Calculated properties

| Formula | Space group | System | Theory | Remark | Result |
|---|---|---|---|---|---|
| diffusion of the Si vacancy along the coincidence interface of tetragonal WSi2(110) with Si-terminated 3C-SiC(111) | - | domain-matched at 4:9 surface unit cells, 0.2° twist, SiC carrying strains of -1.7% and -2.5% | PBEsol | the same calculation in r2SCAN missed its lab check; an idealized interface | diffusion barrier along [1̄11] 0.68 eV; Em (in-plane, ⊥ [1̄11]) 0.68 eV; excess migration barrier over bulk for the easiest direction 0.01 eV; migration barrier in the easiest direction minus the bulk's, plus the segregation energy -0.19 eV |
| Ti2N | P42/mnm | Ni migration by the interstitial mechanism | optB86b-vdW on r²SCAN geometries | not checked against measurements | diffusion barrier along [001] 0.50 eV; barrier to long-range 3D migration 2.94 eV; solution energy at the highest saddle point, relative to bulk Ni 2.79 eV |
| tantalum mononitride (TaN) | P6̄m2 | Cu diffusion by exchange with a vacancy, substitutional on the Ta site, paired with V_Ta | HSE06 on r²SCAN geometries | not checked against measurements; a hybrid on so coarse a k-mesh is unreliable in a metal; activation energies built on it missed their lab check | in-plane migration barrier, (001) plane 3.00 eV |
| RuAl | Pm-3m | Sn migration by the vacancy mechanism, on Al's site, paired with a vacancy of Al | r2SCAN | not checked against measurements; a structure wasn't relaxed in its final electronic state; activation energies built on it missed their lab check | barrier to long-range 3D migration 3.56 eV; highest transition-state energy among the impurity hops, referenced to the ground-state impurity–vacancy complex 3.56 eV |
| alpha-aluminium oxide | R3̄c | migration of the Ga interstitial, path: the lowest for long-range travel, charge +3 | r2SCAN | not checked against measurements | activation energy for migration 2.84 eV |
| Nb | Im-3m | B migration by the interstitial mechanism, path: the lowest for long-range travel | PBEsol | an unconfirmed saddle | activation energy for migration 0.91 eV |
| zirconium (Zr) | P6₃/mmc | Ru diffusion by exchange with a vacancy, substitutional on the Zr site, paired with V_Zr | r2SCAN | not checked against measurements | in-plane migration barrier, (001) plane 0.90 eV; highest transition-state energy among the impurity hops, referenced to the ground-state impurity–vacancy complex 0.90 eV; binding energy of the solute–vacancy pair (positive values mean binding) 0.25 eV |
| the Cu adatom on fcc Cu(111) | - | ideal cut | r2SCAN | this method missed its lab check | hopping barrier 0.05 eV; activation energy of diffusion, formation plus migration 0.94 eV |
| copper dialuminide (CuAl₂) | I4/mcm | W diffusion by exchange with a vacancy, substitutional on the Al site, paired with V_Al | PBEsol on r²SCAN geometries | not checked against measurements; activation energies built on it missed their lab check | in-plane migration barrier, (110) plane 1.20 eV; Em (3D), upper bound 2.86 eV; highest transition-state energy among the impurity hops, referenced to the ground-state impurity–vacancy complex 1.20 eV |
| zirconium monocarbide (ZrC) | Fm3̄m | migration of the Ru interstitial | r2SCAN | not checked against measurements | barrier to long-range 3D migration 0.86 eV; solution energy at the highest saddle point, relative to bulk Ru 8.33 eV |
| Ta₄N₅ | I4/m | migration of the Al interstitial | PBEsol on r²SCAN geometries | not checked against measurements | diffusion barrier along [001] 5.14 eV; Em (3D), upper bound 5.33 eV; solution energy at the highest saddle point, relative to bulk Al 5.37 eV |
| NbN | P-6m2 | W migration by the vacancy mechanism, on Nb's site, paired with a vacancy of Nb | PBEsol on r²SCAN geometries | not checked against measurements; activation energies built on it missed their lab check | diffusion barrier along [001] 3.30 eV; Em (3D), upper bound 4.03 eV; highest transition-state energy among the impurity hops, referenced to the ground-state impurity–vacancy complex 2.03 eV |
| adsorbed Si atom on Y-terminated YSi(010) (CrB type) | - | unreconstructed surface, lowest-energy termination | r2SCAN | this method missed its lab check on pure metals' adatoms; this ideal face wouldn't be stable in equilibrium | diffusion barrier Em along [001] 1.50 eV; hopping barrier across [001] 2.59 eV |
| tantalum disilicide (TaSi₂) | P6₂22 | Siᵢ | r2SCAN | this method missed its lab check on diffusion in compounds | migration barrier perpendicular to the c axis 0.57 eV; activation energy for diffusion in the basal plane (formation + migration), stoichiometric crystal at 300 °C 4.66 eV; basal-plane migration barrier relative to the lowest metastable state on the path 0.13 eV; migration energy Em (∥ c) 0.57 eV; c-axis diffusion activation energy Q, E_f + Em, stoichiometric composition at 300 °C 4.66 eV; migration barrier along the c axis relative to the lowest metastable state on the path 0.13 eV |
| diffusion of the Al vacancy in bulk Al3Sc | - | - | PBEsol | the same calculation in r2SCAN missed its lab check | diffusion barrier 0.99 eV |
| NiSi | Pnma | Ni on Si's site paired with one Si vacancy | PBEsol | the same calculation in r2SCAN missed its lab check on diffusion in compounds; its lowest form is Ni vacancy plus 2 × Ni on Si's site | activation energy for migration along [010] 0.78 eV; activation energy for diffusion along b (formation + migration), stoichiometric crystal at 300 °C 4.08 eV; saddle-point energy relative to the unreconstructed defect, along b 0.64 eV |
| titanium disilicide (TiSi₂) | Fddd | Si vacancy diffusion, self-diffusion, directions indexed in the cell with a the shortest and c the longest axis | RPBE on r²SCAN geometries | not checked against measurements; activation energies built on it missed their lab check | in-plane migration barrier, (001) plane 0.43 eV; Em (3D), upper bound 0.68 eV |
| dimolybdenum nitride (Mo₂N) | I4₁/amd | Ti diffusion by exchange with a vacancy, substitutional on the Mo site, paired with V_Mo | r2SCAN | not checked against measurements; the host's order may not be its lowest; the perfect host can distort, which makes this less sure; a lower path may be missing; activation energies built on it missed their lab check | in-plane migration barrier, (001) plane 2.64 eV; Em (3D), upper bound 2.68 eV; highest transition-state energy among the impurity hops, referenced to the ground-state impurity–vacancy complex 2.37 eV |
| metallic rhodium (Rh) | Fm3̄m | Cu diffusion by exchange with a vacancy, substitutional on the Rh site, paired with V_Rh | PBEsol on r²SCAN geometries | not checked against measurements | barrier to long-range 3D migration 1.84 eV; highest transition-state energy among the impurity hops, referenced to the ground-state impurity–vacancy complex 1.03 eV; binding energy of the solute–vacancy pair (positive values mean binding) 0.05 eV |
| Al adatom on Al/Ti-terminated L10 TiAl(110) | - | bulk-truncated surface | PBEsol | the same calculation in r2SCAN missed its lab check on pure metals' adatoms | diffusion barrier Em along [11̄0] 0.62 eV; effective diffusion barrier along [11̄0], formation energy plus migration barrier, stoichiometric crystal at 300 °C 1.69 eV; hopping barrier across [11̄0] 0.62 eV; E_f + Em, diffusion ⊥ [11̄0], stoichiometric, 300 °C 1.69 eV |
| zinc blende SiGe | - | migration of the K interstitial, an ordered alloy, path: the lowest for long-range travel, charge +1 | PBEsol | not checked against measurements | activation energy for migration 1.38 eV |
| vacancy on the Zr sublattice at the Si-terminated (010) surface of CrB-type ZrSi | - | unreconstructed surface, lowest-energy termination | PBEsol | the same calculation in r2SCAN missed its lab check on pure metals' adatoms | diffusion barrier Em along [001] 2.58 eV; effective diffusion barrier along [001], formation energy plus migration barrier, stoichiometric crystal at 300 °C 4.72 eV; migration energy barrier Em along [001] with respect to the path's lowest metastable configuration 1.77 eV; hopping barrier across [001] 2.74 eV; E_f + Em, diffusion ⊥ [001], stoichiometric, 300 °C 4.87 eV; saddle-point energy for migration across [001] relative to the path's lowest metastable state 1.85 eV |
| diffusion of the Cu vacancy along the metastable form of the coincidence interface of Al-terminated θ-CuAl2(001) with Ta-terminated WC-type TaN(0001) | - | matched at 3:15 surface cells, rotated by 15°, TaN strained by 0.1% and -3.7% | PBEsol | the same calculation in r2SCAN missed its lab check; an idealized interface; the clean interface may be only metastable | diffusion barrier along [010] 0.85 eV; diffusion barrier along [1̄00] 0.85 eV; excess migration barrier over bulk for the easiest direction 0.07 eV; migration barrier in the easiest direction minus the bulk's, plus the segregation energy -0.84 eV |
| tungsten disilicide (WSi₂) | I4/mmm | Co diffusion by exchange with a vacancy, substitutional on the Si site, paired with V_Si | PBEsol on r²SCAN geometries | not checked against measurements; activation energies built on it missed their lab check | in-plane migration barrier, (001) plane 0.31 eV; Em (3D), upper bound 2.00 eV; highest transition-state energy among the impurity hops, referenced to the ground-state impurity–vacancy complex 0.13 eV |